DFT results

La$_{2}$WO$_{6}$ (Pmn2$_{1}$), -2.25% biaxial strain in (001), no Poisson relaxation by r2SCAN meta-GGA (remark: doubtful) → hole mass (harmonic mean over directions) 2.439 m_e
Ge$_{6}$SSe$_{3}$Te$_{2}$ (P3m1) by DFT (PBEsol) → hole mass (harmonic mean over directions) 0.125 m_e
CaNaAuGeS$_{4}$ (C2) by mBEEF → hole mass (harmonic mean over directions) 1.047 m_e
Cs$_{2}$SnCl$_{4}$I$_{2}$ (I4/mmm) by OFR2 → hole mass (harmonic mean over directions) 1.109 m_e, median energy of the optical transitions 7.558 eV
ordered W$_{0.75}$Mo$_{0.25}$O$_{3}$ (Pmmm), (010) in-plane biaxial strain of +0.8% by DFT (PBEsol) (remark: doubtful) → hole mass (harmonic mean over directions) 1.703 m_e
CClN (I4mm) by vdW-DF3-opt1 (remark: doubtful) → hole mass (harmonic mean over directions) 1.511 m_e
ordered HfSn$_{0.5}$Ge$_{0.5}$O$_{4}$ (I$\bar{4}$m2), sheared by +0.75% between the [110] and [001] axes by vdW-DF2 (remark: doubtful) → hole mass (harmonic mean over directions) 1.629 m_e
HgTl$_{2}$PbBr$_{4}$ (C2/m) by MVS → hole mass (harmonic mean over directions) 0.478 m_e
CdCu2GeS3Se (P1), P1 order with 50% unlike pairs by AK13 → hole mass (harmonic mean over directions) 0.640 m_e
YLuGe2O7 (C2) by r2SCAN meta-GGA (remark: doubtful) → hole mass (harmonic mean over directions) 2.265 m_e
TiGeO$_{4}$ (I$\bar{4}$), (001) in-plane biaxial strain of +1.5% by HSE06 hybrid DFT (remark: doubtful) → hole mass (harmonic mean over directions) 3.034 m_e
C$_{10}$H$_{12}$As$_{2}$O$_{8}$S$_{2}$ (P$\bar{1}$) by DFT-LDA (remark: doubtful) → hole mass (harmonic mean over directions) 2.260 m_e